First-principles data

Nb(N(CH3)2)5/purge/SiH4/purge thermal ALD process for NbSi2 on NbSi2(10-12) (Si termination), doses: 10 Pa for 2 s then 100 Pa for 10 s, with 5 s purges; a mean-field microkinetic model on RPBE//rev-vdW-DF2 (worse than guessing on published processes) (remark: this model missed its lab check; growth from the precursor alone may be false; the model has no sink for the precursor's carbon, so any that stays limits growth; saturation is unsure, as dense layers rebuild the surface; no growth of NbSi2; that may be false, as this functional puts deposition too far uphill); net growth per cycle (GPC) of Nb at 100 °C 0.00 atoms/nm²; net growth per cycle (GPC) of Si at 100 °C 0.00 atoms/nm²; net growth per cycle (GPC) of Nb at 200 °C 0.00 atoms/nm²; net growth per cycle (GPC) of Si at 200 °C 0.00 atoms/nm²; net growth per cycle (GPC) of Nb at 300 °C 0.00 atoms/nm²; net growth per cycle (GPC) of Si at 300 °C 0.00 atoms/nm²